DFT results

Crystal; Symmetry; Case; Functional; Remark; Surface energy γ [J m⁻²]
orthorhombic SRO (001); -; 8.4 Å thick film; MACE-MPA-0 (machine-learned potential); -; 1.14
VCoSi; Pnma; (100) surface, 8.8 Å film; BLYP; doubtful: it includes the strain energy of another functional's geometry; 2.35
NbTaC2 (010); R-3m; 7.9 Å thick film; PBEsol; -; 3.58
NiPtSi2 (010); Pmn21; 5.4 Å thick film; MACE-MPA-0 (machine-learned potential); -; 1.64
AlTi3N4 (11-20); P3m1; 8.0 Å thick film; PET-OMAD-S (machine-learned potential); -; 1.87
Pt2Mo-type Ni2V (100); -; 7.5 Å thick film; r2SCAN; -; 2.86
CuAl2 (11-20); P-3m1; 4.3 Å thick film; r2SCAN; -; 1.23
GaPO4; C2221; (110) surface, 5.0 Å film; PBEsol; -; 0.50
PtRbCsCl6 (110); F-43m; 14.7 Å thick film; PBE; -; 0.09
Ag2S; Cmcm; (010) surface, 10.4 Å film; r2SCAN; -; 0.26
Sn2Al2FeMn (001); P-4m2; 6.0 Å thick film; PET-OMat-S (machine-learned potential); -; 0.68
Ta2Co; I4/mcm; (101) surface, 9.5 Å film; PBEsol; -; 3.09